Within PBEsol, with the gap widened to HSE06's, chalcopyrite CuAlSe2 (carriers: holes) is found to have an optical dielectric constant ε_∞ with the gap opened to match HSE06 of 6.5 and a static dielectric constant ε_0 with a scissor correction to the HSE06 gap of 8.4.
Within r2SCAN, a (42-1) slab of La3Nb8O24 [C2/m] is found to have a surface energy of 1.06 J m⁻².